First-principles data

Task: estimate the DFT-HSE06 result for oxygen-site bromine in β-Ga$_2$O$_3$ in #12 (charge +2, spin 1/2, on the O site with 3 Ga at a mean 1.91 Å, about C1 symmetry, nucleus: Br with 3 Ga at 2.48 to 2.64 Å and 2 O at 2.51 to 2.81 Å, part of the defect, 2.51 Å from the atom with the most spin) (remark: this charge is never the stable one).
Answer: quadrupole coupling eQVzz/h of ⁷⁹Br 192 MHz, field-gradient asymmetry η 0.57, net spin on the atom (in its Voronoi cell) 0.249 electrons, net s spin on the atom (in its PAW sphere) 0.011 electrons, net p spin on the atom (in its PAW sphere) 0.195 electrons and net d spin on the atom (in its PAW sphere) 0.002 electrons